With rev-vdW-DF2, we obtain for Rh(Me-amd)(CO)2 adsorbed on Rh(111) precovered with 10.2 H per nm² (1.57 nm² cell, Me-amd: N,N'-dimethylacetamidinate) (remark: a ligand is bound by another atom than usual) a C-C bond length within the adsorbate of 1.49 Å, a Rh-O bond length within the adsorbate of 2.13 Å and a longest C-O bond length within the adsorbate of 1.24 Å.